## transition state 2 of the Si(NH2)3-NH2 + H2F3⁻ reaction in water (Si-N cleavage, silicon nitride cluster model), 3 further explicit waters, etchant at 1 mol/L, associative path; at this point: Si-N breaks and H transfer
ωB97M-V/SMD//B3LYP-D4 results
Wiberg bond order between the central Si and the leaving N: 0.07
partial charge on the central Si from IAO population analysis: 1.85 e
IAO partial charge of the leaving nitrogen atom: -0.86 e

## first intermediate in the aqueous cleavage of the Si-N bond of SiF-NH at a corner of the cage Si4(NH)6, whose other corners bear H (a cluster model of silicon nitride) by HF, 3 further explicit waters, etchant at 1 mol/L, associative path; at this point: adduct
ωB97M-V/SMD//B3LYP-D4 results
Wiberg bond order between the central Si and the leaving N: 0.73
partial charge on the central Si from IAO population analysis: 1.85 e
IAO partial charge of the leaving nitrogen atom: -1.18 e

## the fourth transition state in the aqueous cleavage of the Si-N bond of Si(NH2)3-NHSiH3 (a cluster model of silicon nitride) by two HF, 3 further explicit waters, etchant at 1 mol/L, its parts already together, associative path; at this point: H transfer
ωB97M-V/SMD//B3LYP-D4 results
Wiberg bond order between the central Si and the leaving N: 0.51
partial charge on the central Si from IAO population analysis: 1.81 e
IAO partial charge of the leaving nitrogen atom: -1.02 e

## aqueous Si(NH2)3-NHSi(NH2)3, before any attack on the bond shown by the dash
ωB97M-V/SMD//B3LYP-D4 results
Wiberg bond order between the central Si and the leaving N: 0.76
partial charge on the central Si from IAO population analysis: 1.73 e
IAO partial charge of the leaving nitrogen atom: -1.21 e
E_HOMO: -8.994 eV
LUMO energy level (E_LUMO, potentially a diffuse state): 0.730 eV

## the third transition state in the aqueous cleavage of the Si-N bond of SiH(NH2)2-NHSiH3 (a cluster model of hydrogen-rich nitride or polysilazane) by water, 3 further explicit waters, in pure water, associative path; at this point: H transfer
ωB97M-V/SMD//B3LYP-D4 results
Wiberg bond order between the central Si and the leaving N: 0.39
partial charge on the central Si from IAO population analysis: 1.51 e
IAO partial charge of the leaving nitrogen atom: -0.95 e

## first intermediate in the aqueous cleavage of the Si-N bond of Si(NH2)3-N(SiH3)2 (a cluster model of silicon nitride) by HF with H3PO4, 3 further explicit waters, etchant at 1 mol/L, its parts already together, associative path; at this point: adduct
ωB97M-V/SMD//B3LYP-D4 results
Wiberg bond order between the central Si and the leaving N: 0.73
partial charge on the central Si from IAO population analysis: 1.76 e
IAO partial charge of the leaving nitrogen atom: -1.32 e
Wiberg bond order (WBO) of the new silicon–fluorine bond: 0.46

## second transition state in the aqueous cleavage of the Si-N bond of Si(NH2)2F-NHSiH3 (a cluster model of silicon nitride) by acid hydrolysis with H3O⁺, 3 further explicit waters, etchant at 1 mol/L, associative path; at this point: H transfer
ωB97M-V/SMD//B3LYP-D4 results
Wiberg bond order between the central Si and the leaving N: 0.72
partial charge on the central Si from IAO population analysis: 1.81 e
IAO partial charge of the leaving nitrogen atom: -1.17 e

## second intermediate that forms as HF cleaves the Si–N bond of an aqueous Si(NHSiH3)F2-NHSiH3 cluster representing silicon nitride, 3 further explicit waters, etchant at 1 mol/L, associative path; at this point: adduct
ωB97M-V/SMD//B3LYP-D4 results
Wiberg bond order between the central Si and the leaving N: 0.45
partial charge on the central Si from IAO population analysis: 1.94 e
IAO partial charge of the leaving nitrogen atom: -0.95 e

## second transition state in the aqueous cleavage of the Si-N bond of SiH2(NH2)-NHSiH3 (a cluster model of hydrogen-rich nitride or polysilazane) by acid hydrolysis with H3O⁺, 3 further explicit waters, etchant at 1 mol/L, associative path; at this point: H transfer
ωB97M-V/SMD//B3LYP-D4 results
Wiberg bond order between the central Si and the leaving N: 0.76
partial charge on the central Si from IAO population analysis: 1.25 e
IAO partial charge of the leaving nitrogen atom: -1.17 e

## first intermediate in the aqueous cleavage of the Si-N bond of Si(OH)2F-NHSiH3 (a cluster model of silicon nitride) by F⁻, 3 further explicit waters, etchant at 1 mol/L, associative path; at this point: adduct
ωB97M-V/SMD//B3LYP-D4 results
Wiberg bond order between the central Si and the leaving N: 0.75
partial charge on the central Si from IAO population analysis: 1.90 e
IAO partial charge of the leaving nitrogen atom: -1.19 e

## the second transition state in the aqueous cleavage of the Si-N bond of SiH(OH)2-NHSiH3 (a cluster model of silicon nitride) by water (helped by H3PO4), 3 further explicit waters, etchant at 1 mol/L, associative path; at this point: H transfer
ωB97M-V/SMD//B3LYP-D4 results
Wiberg bond order between the central Si and the leaving N: 0.40
partial charge on the central Si from IAO population analysis: 1.60 e
IAO partial charge of the leaving nitrogen atom: -0.94 e

## first transition state in the aqueous cleavage of the Si-N bond of Si(NH2)2F-NHSiH3 (a cluster model of silicon nitride) by two HF, 3 further explicit waters, etchant at 1 mol/L, its parts already together, associative path; at this point: Si-F forms and H transfer
ωB97M-V/SMD//B3LYP-D4 results
Wiberg bond order between the central Si and the leaving N: 0.82
partial charge on the central Si from IAO population analysis: 1.89 e
IAO partial charge of the leaving nitrogen atom: -1.20 e
forming-bond Si–F Wiberg index: 0.08